Simulation summary

## BaCoO2 [Cmme], +1.5% (010) biaxial strain
HSE results
magnetic moment: 0.00 Bohr magnetons per atom

## Zr4CrN5 [R-3m]
GGA-PBEsol results
magnetic moment: 0.19 Bohr magnetons per atom

## Ni5Si [Cmmm], -0.8% biaxial strain in the (001) plane
r²SCAN results
magnetic moment: 0.29 Bohr magnetons per atom

## Y2MnFe3Ge4 [C222]
r²SCAN results
magnetic moment: 1.00 Bohr magnetons per atom

## Ca2RuAg3O6 [C2/m]
optPBE-vdW results
magnetic moment: 0.24 Bohr magnetons per atom

## PtNi [R-3m]
r²SCAN results
magnetic moment: 0.56 Bohr magnetons per atom
experiment: PtNi (disordered, Fm-3m): saturation moment per atom = 0.25 μB (disordered, vibrating sample magnetometer)

## CrRuP [Pnma], at 7.5 GPa
WC results
magnetic moment: 0.00 Bohr magnetons per atom

## CsTiSe2 [C2/c], -3% biaxial strain in (100), no Poisson relaxation
MGGAC results
magnetic moment: 0.25 Bohr magnetons per atom